First-principles data

La2PtO2 in #139 / DFT (r2SCAN) / me* (DOS) 1.8 mₑ / conduction band effective density of states Nc at room temperature 6.1e+19 cm⁻³ / energy offset of the second conduction band from the first 0.00 eV / effective mass (holes) 0.52 mₑ / m*_DOS,h 1.8 mₑ / effective density of states in the valence band at room temperature 5.9e+19 cm⁻³
Gd2UO6 in #71 / DFT (r2SCAN) / average volume per atom 12.9 Å^3/atom